Simulation summary

| Crystal | Symmetry | Method | Interband contribution to ε_2 at 0.5 eV | Interband contribution to ε_2 at 0.75 eV | Interband contribution to ε_2 at 1 eV | Interband contribution to ε_2 at 1.25 eV | Interband contribution to ε_2 at 1.5 eV | Interband contribution to ε_2 at 2 eV |
|---|---|---|---|---|---|---|---|---|
| Hf2ZnGa | P4/mmm | r2SCAN | 60 | 36 | 39 | 25 | 18 | 19 |